SrCuScTe2S (space group Cmcm), (011) surface, ending in Cu over Te by DFT-r2SCAN => theoretical forbidden gap width at the crystal surface 0.25 eV
(11$\bar{2}$0) Sr$_4$RhO$_6$ surface (space group R$\bar{3}$c), top layer 2 Sr, then 2 O by DFT-r2SCAN => theoretical forbidden gap width at the crystal surface 0.11 eV
Ba2Pt3O8 (space group C2/m), (110) surface, ending in O over O and Ba by DFT-r2SCAN => theoretical forbidden gap width at the crystal surface 0.00 eV
(001) ordered CdTe$_{0.5}$Se$_{0.5}$ surface (space group I$\bar{4}$2d), top layer half a plane of Cd, then TeSe by r2SCAN+rVV10 => theoretical forbidden gap width at the crystal surface 1.03 eV
BaAl4Sb2O12 (space group I4/m), (100) surface, ending in half a plane of Ba over 2 O by DFT-r2SCAN => theoretical forbidden gap width at the crystal surface 1.43 eV
(011) cadmium pyrophosphate surface (space group P$\bar{1}$), top layer half a plane of O, then Cd by DFT-r2SCAN => theoretical forbidden gap width at the crystal surface 3.34 eV
(10$\bar{1}$1) Sr$_3$Mg$_2$Cu$_2$P$_4$ surface (space group P$\bar{3}$m1), top layer Cu, then P, Sr, Mg and P by DFT-r2SCAN => theoretical forbidden gap width at the crystal surface 0.50 eV
LaP2 (space group Cc), (010) surface, ending in La2P over 2 P by DFT-r2SCAN => theoretical forbidden gap width at the crystal surface 0.60 eV
(01$\bar{1}$2) SrMnF$_6$ surface (space group R$\bar{3}$m), top layer F, then 2 F by r2SCAN+U => theoretical forbidden gap width at the crystal surface 2.93 eV
(110) rock-salt manganese(II) oxide surface, top layer MnO, then MnO by r2SCAN+U => theoretical forbidden gap width at the crystal surface 0.77 eV
(010) β-chromium phosphate surface (space group Cmcm), top layer half a plane of Cr, then 2 O by r2SCAN+U => theoretical forbidden gap width at the crystal surface 1.88 eV
(100) Ca$_2$BeSi$_2$O$_7$ surface (space group P$\bar{4}$2$_1$m), top layer CaO, then SiO by DFT-r2SCAN => theoretical forbidden gap width at the crystal surface 3.90 eV
(11$\bar{2}$0) Sr$_2$YSbO$_6$ surface (space group R$\bar{3}$), top layer O, then O and O by DFT-r2SCAN => theoretical forbidden gap width at the crystal surface 3.01 eV
CaFeOSe (space group Pnma), (013) surface, ending in O over Fe by DFT-r2SCAN => theoretical forbidden gap width at the crystal surface 1.08 eV
(101) La$_2$PtO$_2$ surface (space group I4/mmm), top layer La, then O by DFT-r2SCAN => theoretical forbidden gap width at the crystal surface 0.96 eV
(001) K$_2$CdSb(SH)S$_3$ surface (space group P$\bar{1}$), top layer K, then Sb by r2SCAN+rVV10 => theoretical forbidden gap width at the crystal surface 2.85 eV
(101) SrGe$_2$B$_2$O$_8$ surface (space group Pnma), top layer 2 O, then Sr by DFT-r2SCAN => theoretical forbidden gap width at the crystal surface 4.11 eV
(11$\bar{2}$0) HgIn$_4$P$_4$S surface (space group R3m), top layer HgIn$_4$P$_4$S, then HgIn$_4$P$_4$S by r2SCAN+rVV10 => theoretical forbidden gap width at the crystal surface 0.77 eV
Y2AgAuS4 (space group P-6m2), (0001) surface, ending in half a plane of Ag over S by r2SCAN+rVV10 => theoretical forbidden gap width at the crystal surface 2.11 eV
(201) zirconium oxide phosphate surface (space group Cmce), top layer O (out of ZrO), then 2 O, OP, Zr (out of ZrO) and O by DFT-r2SCAN => theoretical forbidden gap width at the crystal surface 3.56 eV
(001) Sr$_2$MnTeO$_6$ surface (space group I4/m), top layer half a plane of Sr, then O by r2SCAN+U => theoretical forbidden gap width at the crystal surface 0.94 eV
wurtz-stannite AgCd2GaSe4 (space group Pmn21), (010) surface, ending in Cd2Se2 over GaSe by r2SCAN+rVV10 => theoretical forbidden gap width at the crystal surface 0.88 eV
(001) Ba$_3$CaSb$_2$O$_9$ surface (space group C2/c), top layer half a plane of BaO, then O and Sb by DFT-r2SCAN => theoretical forbidden gap width at the crystal surface 2.89 eV
(230) Mg$_2$InPN$_4$ surface (space group Pmn2$_1$), top layer MgIn (out of Mg$_4$In$_2$P$_2$N$_4$), then N, N, Mg$_3$InP$_2$N$_4$ (out of Mg$_4$In$_2$P$_2$N$_4$) and N by DFT-r2SCAN => theoretical forbidden gap width at the crystal surface 1.78 eV